First-principles data

## Ag_4 cluster adsorbed on the α-cristobalite SiO2(101) surface at a coverage of 4.9 single silanols/nm², lowest-energy structure lying parallel to the surface
r²SCAN+rVV10 results
remark: may include a change of the surface itself
r_min(Ag-Ag) within the cluster: 2.59 Å
min. distance to a surface hydrogen atom: 2.34 Å
Bader net charge on the supported cluster (positive = electron-deficient): 0.08 e
ms of the cluster (Hirshfeld, net): 0.0 μB
adhesion energy relative to the free cluster frozen in its supported geometry (positive = bound): 1.37 eV